DFT results

ZrSnS$_2$ (R$\bar{3}$m) was studied in DFT-r2SCAN, where its formation enthalpy equals -1.23 eV per atom.
Within r²SCAN+U, Ca$_2$V(PO$_4$)(P$_2$O$_7$) (P2$_1$/c) is found to have a mean Bader atomic volume of calcium of 12.3 Å3, a mean Bader atomic volume of vanadium of 8.1 Å3, a mean Bader atomic volume of phosphorus of 2.8 Å3 and a mean Bader atomic volume of oxygen of 14.5 Å3.
Within DFT-r2SCAN, Y$_3$Cu$_4$Ga$_2$ (C2/m) is found to have an ε$_2$^inter(0.5 eV) of 72, an ε$_2$^inter(0.75 eV) of 62, an ε$_2$^inter(1 eV) of 45, an ε$_2$^inter(1.25 eV) of 31, an ε$_2$^inter(1.5 eV) of 21 and an ε$_2$^inter(2 eV) of 10.
Within DFT-r2SCAN, KSr$_2$AtO$_6$ (R$\bar{3}$) is found to have a m$_h$ (∥ ab) of 3.3 m_e and a hole eff. mass (c direction) of 5.2 m_e.
RhAu$_2$Zn$_3$ (P4/mmm) was studied in DFT-r2SCAN, where its volume per atom equals 14.8 A^3/atom.
Within DFT-r2SCAN, Y$_2$CuGe (Amm2) is found to have a Cu–Ge nearest-neighbor distance of 2.60 angstrom, an Y–Cu nearest-neighbor distance of 2.98 angstrom and an Y–Ge nearest-neighbor distance of 2.98 angstrom.
Within r²SCAN+U, LaTi11O20 (P-1) is found to have a La-site V$_{zz}$ of 8.90 ×10²¹ V/m², a La-site field-gradient asymmetry parameter of 0.96, a size of the La NMR quadrupolar coupling C$_Q$ of 44.3 MHz and a highest NQR transition frequency for La of 8.56 MHz.
La$_4$ON$_2$ (R$\bar{3}$m) was studied in r²SCAN+rVV10, where its hyperbolic window width equals 0.00 eV and its ⟨ε$_2$^inter⟩ (800–2500 nm) equals 27.
Nb4Rh5Zn (P4/mmm) was studied in DFT-r2SCAN, where its Nb 4d partial density of states at the Fermi level per eV per Nb atom equals 1.05, its Rh 4d partial density of states at the Fermi level per eV per Rh atom equals 0.47 and its Zn 3d partial density of states at the Fermi level per eV per Zn atom equals 0.016.
Within DFT-r2SCAN, Ca$_2$Pd$_6$Sn (C2/m) is found to have a DOS at E$_F$ with SOC of 0.28 per eV per atom.
cubic Laves phase PuNi2 (Fd-3m) was studied in DFT-r2SCAN, where its Ni-site V$_{zz}$ equals -3.73 ×10²¹ V/m², its Ni-site field-gradient asymmetry parameter equals 0.05, its size of the Ni NMR quadrupolar coupling C$_Q$ equals 14.6 MHz and its highest NQR transition frequency for Ni equals 7.31 MHz.
Ba$_2$In$_6$Ge$_3$ (P$\bar{6}$2m) was studied in DFT-r2SCAN, where its Ba-site V$_{zz}$ equals -2.80 ×10²¹ V/m², its Ba-site field-gradient asymmetry parameter equals 0.00, its size of the Ba NMR quadrupolar coupling C$_Q$ equals 16.0 MHz, its highest NQR transition frequency for Ba equals 8.00 MHz, its Ge-site V$_{zz}$ equals 7.30 ×10²¹ V/m² and its Ge-site field-gradient asymmetry parameter equals 0.80.
Within DFT-r2SCAN, Mg$_3$PdAu$_2$Ga$_3$ (P$\bar{6}$2m) is found to have a lightness (L*) of 82, a colour parameter a* of 9, a CIELAB b* (+ yellow, − blue) of -2 and a C*$_{ab}$ of 9.
Within DFT-r2SCAN, NiPSe (Pmn2$_1$) is found to have a lightness (L*) of 75, a colour parameter a* of -3, a CIELAB b* (+ yellow, − blue) of -3 and a C*$_{ab}$ of 4.
Within r²SCAN+U, cubic BaFeO3 (Pm-3m) is found to have a Ba-site V$_{zz}$ of 0.00 ×10²¹ V/m², a Fe-site V$_{zz}$ of 0.00 ×10²¹ V/m², an O-site V$_{zz}$ of 13.6 ×10²¹ V/m², an O-site field-gradient asymmetry parameter of 0.00, a size of the O NMR quadrupolar coupling C$_Q$ of 8.45 MHz and a highest NQR transition frequency for O of 2.53 MHz.
Rb$_3$Np$_2$PuSe$_6$ (C2/m) was studied in DFT-HSE06, where its theoretical direct band gap equals 1.79 eV.